compound & system & functional & remark & V(r = 2.2 Å) [eV] \\
\hline
an isolated pair of neutral Li and Ga atoms & lowest electronic state found, relative to the separate atoms & scalar-relativistic ωB97M-V & not checked against measurements & -0.429 \\